First-principles data

Calculations on the band of the rock of CH3 bonded to N (mixed with the bend of OH bonded to two Al; the 2nd highest in wavenumber of 3 such; 2 modes per cell) at the reacting site before the step O-H* + O-SiMe2(NMe2)* → (O)2SiMe2* + HNMe2 (earlier: SiMe2(NMe2)2 binds at O-H and loses NMe2 as HNMe2) on hydroxylated α-Al2O3(0001) (15.3 bridging OH/nm²) (A_cell = 1.4 nm²) with GGA-PBEsol (remark: not checked against measurements) yield an IR band intensity per simulation cell (electric field along the surface normal) of 2.0 km/mol. With HSE, we obtain for Ga on Si's site near the interface of SiO2 on the polar faces of Al0.25Ga0.75N (2.3 Å into the amorphous SiO2 from interface 1, the metal face, (0001), of Al0.25Ga0.75N against SiO2, at a site bonded to 4 O) (remark: one site in one model; a metastable level; includes a wider rearrangement of the stack; involves a charge at which the stack's own anions bond to each other; not converged with the cell's size; this method missed its lab check) a (+1/0) charge transition level above the VBM of Al0.25Ga0.75N of 0.65 eV, a conduction band minimum of Al0.25Ga0.75N minus the (+1/0) charge transition level of 3.07 eV, a (+1/0) charge transition level above the VBM of amorphous SiO2 of 1.66 eV and a CTL (+1/0) depth below the a-SiO2 CBM of 5.82 eV.